{"compound": "Hf₂PdSe₃Te₃", "space_group": "#146", "method": "rVV10", "cell volume per atom [Å³/atom]": 27.6}
{"compound": "AlIrRuZr", "space_group": "#44", "method": "HISS+SOC", "calculated Eg [eV]": 0.96}
{"compound": "C₂Hf₃MoN₄Zr₂", "space_group": "#38", "method": "HSE06 hybrid DFT", "net magnetization [μB per atom]": 0.12}
{"compound": "Mg₄O₇Zn₃", "space_group": "#139", "method": "r2SCAN meta-GGA", "cell length a [Å]": 2.990, "c [Å]": 29.69, "density [g/cm³]": 5.071, "mean nearest-neighbor separation [Å]": 2.098, "min. Zn–1NN distance [Å]": 2.114, "distance from Zn to its farthest first-shell neighbor [Å]": 2.172}
{"compound": "BaPt₂Zn₂", "space_group": "#139", "system": "at p = 2 GPa", "method": "DFT (PBEsol)", "remark": "without LO-TO splitting", "highest Γ-point phonon frequency [cm⁻¹]": 180}
{"compound": "GaRh₂Zr", "space_group": "#139", "method": "DFT (PBEsol)", "Poisson's ratio νH in the Hill approximation": 0.343, "aggregate compressional wave velocity VP [km s⁻¹]": 5.439, "isotropic aggregate VS [km s⁻¹]": 2.658, "Debye temperature derived from elastic moduli [K]": 358.5}
{"compound": "BaSrLa4Cd2O10", "space_group": "I422", "method": "r2SCAN meta-GGA", "E_f [eV atom⁻¹]": -2.89}
{"compound": "HfScZn2", "space_group": "Fm-3m", "method": "HSE06 hybrid DFT", "bulk elastic modulus [GPa]": 97}
{"compound": "CuAu-ordered GaP₀.₅As₀.₅", "experiment": "GaP0.5As0.5 (alloy, F-43m): smallest direct gap = 2.04 eV (polycrystal, 1e+17 carriers per cm³, 300 K, electroreflectance)", "method": "r2SCANh", "calculated minimum direct energy gap [eV]": 2.069}
{"compound": "Y2Cu3Zn", "space_group": "Cm", "method": "DFT (PBEsol)", "remark": "without LO-TO splitting", "highest Γ-point phonon frequency [cm⁻¹]": 211}
{"compound": "CoFe₂", "space_group": "#139", "method": "HSE06 hybrid DFT", "cell volume per atom [Å³/atom]": 12.0}
{"compound": "Li2AgBiCl6", "space_group": "R3", "method": "r2SCAN meta-GGA", "cell volume per atom [Å³/atom]": 23.2}
{"compound": "Al₃PtTiW", "space_group": "#38", "method": "PET-MAD-S 1.6 (machine-learned potential)", "min. optical phonon freq. at Γ (imag. as negative) [cm⁻¹]": 89.83}
{"compound": "SiZr₂", "space_group": "#140", "method": "mBEEF", "DOS near EF (about ±0.4 eV) [states/eV per atom]": 0.528}
{"compound": "Al₂CdGeN₄", "space_group": "#121", "method": "HSE06 hybrid DFT", "electron band mass [m_0]": 0.26}
{"compound": "TaZr3Mo3Al", "space_group": "R3", "method": "PBEsol+DMFT", "largest long-lived d-shell local moment in the paramagnetic state [Bohr magnetons]": 0.163, "highest instantaneous on-site magnetic moment of the d electrons [Bohr magnetons]": 1.798, "quasi-particle mass in units of the bare band mass": 1.077}